[HISS] V_O–N complex near the a-SiO2/a-InGaZnO4 interface, 3.3 Å into the a-InGaZnO4 from interface 1 (remark: one site in one model; shallow levels aren't counted; the passivant doesn't stay bonded at the defect; includes a wider rearrangement of the stack; a more oxidized form may be more stable): most stable defect charge state with the Fermi energy at the amorphous InGaZnO4 valence-band edge = 5 e